{"compound": "GaIn₃Se₂S₂", "space_group": "R3m, no. 160", "system": "uniaxial strain ε = +3% along [11-20]", "method": "r²SCAN+D3(BJ)", "calculated minimum direct energy gap [eV]": 0.891}
{"compound": "CdCuNaS₂", "space_group": "P3m1, no. 156", "method": "PBE0-1/3", "calculated minimum direct energy gap [eV]": 2.635}
{"compound": "AlSb", "space_group": "F-43m, no. 216", "system": "-3.6% (001) biaxial strain, out-of-plane dimension fixed", "measured": "AlSb (F-43m): smallest direct gap = 2.22 eV (single crystal, 300 K, p-type, electroreflectance)", "method": "DD-RSH-CAM", "calculated minimum direct energy gap [eV]": 2.588}
{"compound": "full-Heusler AlFe₂Nb", "system": "under biaxial strain of +2% in the (110) plane", "method": "DFT-HSE06", "calculated minimum direct energy gap [eV]": 0.869, "strain energy [meV atom⁻¹]": 15.10, "mean in-plane stress σ∥ (positive = tensile) [GPa]": 9.519}
{"compound": "BiLa₃Sc₄O₁₂", "space_group": "P1, no. 1", "system": "under biaxial strain of -1% in the (001) plane", "method": "DFT-PBEsol", "calculated minimum direct energy gap [eV]": 3.295}
{"compound": "ilmenite-type ZnGeO₃", "method": "DSH", "calculated minimum direct energy gap [eV]": 5.955}
{"compound": "Zn4SSeTe2", "space_group": "Cm", "method": "HSEsol", "calculated minimum direct energy gap [eV]": 1.327}
{"compound": "Pb₃SnF₄Br₄", "space_group": "Cm, no. 8", "system": "+1.6% uniaxial deformation along [010], cell otherwise fixed", "method": "GW (G0W0 from r²SCAN)", "calculated minimum direct energy gap [eV]": 3.764}
{"compound": "InCa₂KCl₆", "space_group": "R3, no. 146", "method": "DFT-HSE06", "calculated minimum direct energy gap [eV]": 4.709}
{"compound": "ZnHgMg₂Te₄", "space_group": "Pmm2, no. 25", "system": "constrained to the Cd₂HgZnTe₄ lattice", "method": "B1WC", "calculated minimum direct energy gap [eV]": 1.849}
{"compound": "thortveitite-type Sc2Ge2O7", "space_group": "C2/m", "system": "+3% biaxial strain in the (100) plane, other dimensions held", "method": "DD-RSH-CAM", "calculated minimum direct energy gap [eV]": 7.706}
{"compound": "AsSeCl", "space_group": "P3m1, no. 156", "system": "P = 1 GPa", "method": "DSH", "calculated minimum direct energy gap [eV]": 1.800}
{"compound": "Sn₂PtFeNb₂", "space_group": "I-42d, no. 122", "method": "r²SCAN+rVV10", "calculated minimum direct energy gap [eV]": 0.833}
{"compound": "ordered Cd₀.₈Mg₀.₂S", "space_group": "I-4m2, no. 119", "method": "DFT-HSE06", "calculated minimum direct energy gap [eV]": 2.468}
{"compound": "ReNa₃O₄", "space_group": "I-42m, no. 121", "method": "DFT-HSE06", "calculated minimum direct energy gap [eV]": 3.183}
{"compound": "CdPb₄S₅", "space_group": "R-3m, no. 166", "method": "DFT-HSE06", "calculated minimum direct energy gap [eV]": 1.068}